First-principles data

GFN1-xTB (tight binding) gives rhombohedral ordered In0.25Ga0.75P0.75As0.25 (space group R3m, No. 160) a mean atomic volume of 23 Å³/atom.

mBEEF gives orthorhombic MoZr2TiN2 (space group Amm2, No. 38) a mean atomic volume of 14 Å³/atom.

HSE06 hybrid DFT predicts that orthorhombic GdCoGe3 (space group Cmmm, No. 65) has a mean atomic volume of 18 Å³/atom.

MACE-MPA-0 (machine-learned potential) gives tetragonal Ba2CoPtN (space group P4/mmm, No. 123) (4 GPa) a mean atomic volume of 22 Å³/atom.